DFT results

Cs3CrF6 (C2/m) was studied in r2SCAN+U, where its mean Bader basin volume (Cs) equals 35.0 Å³, its mean Bader basin volume (Cr) equals 7.5 Å³ and its mean Bader basin volume (F) equals 16.0 Å³.

Sr₄AuIn (Pnma) was studied in DFT (r2SCAN), where its mean Bader basin volume (Sr) equals 26.0 Å³, its mean Bader basin volume (Au) equals 56.8 Å³ and its mean Bader basin volume (In) equals 66.1 Å³.

LaSb3 (C2/m) was studied in r2SCAN+rVV10, where its mean Bader basin volume (La) equals 23.8 Å³ and its mean Bader basin volume (Sb) equals 32.0 Å³.

La₆BiAs₂S₃ (C2/m) was studied in r2SCAN+rVV10, where its mean Bader basin volume (La) equals 23.3 Å³, its mean Bader basin volume (Bi) equals 41.4 Å³, its mean Bader basin volume (As) equals 35.0 Å³ and its mean Bader basin volume (S) equals 30.0 Å³.